First-principles data

Compound	Case	Theory	Remark	Result
amorphous HfO2 with 6.7 OH/nm²	reaction O-H* + Hf(MeCp)2Me(OMe) → O-Hf(MeCp)2(OMe)* + CH4 (Hf(MeCp)2Me(OMe) = methoxo(methyl)bis(methylcyclopentadienyl)hafnium) at a full inhibitor layer of ethanol (bound by EtOH + OH* → C2H5O* + H2O; 5.9 per nm²), less one molecule per cell,, surface cell area 1.19 nm², p = 10 Pa	transition-state theory on optB88-vdW//r2SCAN+rVV10	not checked against measurements; a spectator ligand has slipped on or left its metal; one patch of a glass that a learned potential made; with estimated vibrations	log₁₀ of the net reaction rate per surface site (s⁻¹) at 150 °C, side reactions ignored -19.8; log₁₀ of the net reaction rate per surface site (s⁻¹) at 250 °C, side reactions ignored -16.9; log₁₀ of the net reaction rate per surface site (s⁻¹) at 350 °C, side reactions ignored -14.9
bare W(110) slab	reaction [C4H9S]* + TaCl5 → Cl* + [C4H9S]TaCl4 at a full inhibitor layer of butanethiol (bound by BuSH → C4H9S* + ½ H2; 6.1 per nm²), surface cell area 1.48 nm², p = 10 Pa	transition-state theory on r2SCAN+rVV10	not checked against measurements; from a constrained structure, not a true saddle; with estimated vibrations	Arrhenius activation energy Ea with the adsorbed state as initial state, T = 400 °C 3.49 eV; log10 of the forward prefactor in s⁻¹ at 400 °C, with the adsorbed state as the initial state 12.1; lg(k/s⁻¹) for the reaction starting from the adsorbed state, 400 °C -14.0; log10 of the reaction probability per surface collision at 400 °C -26.7
bare Ru(0001)	reaction CH3S* + H2O → MeSH + OH* at a full inhibitor layer of methanethiol (bound by MeSH → CH3S* + ½ H2; 6.3 per nm²), 1.57 nm² cell	rev-vdW-DF2//r2SCAN+rVV10	r2SCAN+rVV10 missed its lab check on layers' densities and losses	ΔEr for forming the adsorbed products from the non-interacting reactants 0.61 eV; E(separated products) − E(separated reactants) 1.64 eV; ΔE_rxn (separated reactants → separated products, surface annealed) 1.34 eV; reaction energy for desorption of the gaseous product 1.03 eV
(110) face of molybdenum with a half monolayer of atomic oxygen adsorbed in threefold hollow positions (2×1 periodicity)	reaction HfCl4 → HfCl3* + Cl* at a full inhibitor layer of butanethiol (bound by BuSH → C4H9S* + ½ H2; 5.0 per nm²), less one molecule per cell,, surface cell area 1.82 nm², p = 10 Pa	transition-state theory on r2SCAN+rVV10	not checked against measurements; from a constrained structure, not a true saddle; the inhibitors move aside, over an unknown barrier; the product can fall back, so it assumes a further step that takes 1 s; the reference layer relaxed to a lower form; the top may be a constrained point on the way into the layer; with estimated vibrations	log₁₀ of the net reaction rate per surface site (s⁻¹) at 150 °C, side reactions ignored -2.5; log₁₀ of the net reaction rate per surface site (s⁻¹) at 250 °C, side reactions ignored -4.6; log₁₀ of the net reaction rate per surface site (s⁻¹) at 350 °C, side reactions ignored -6.0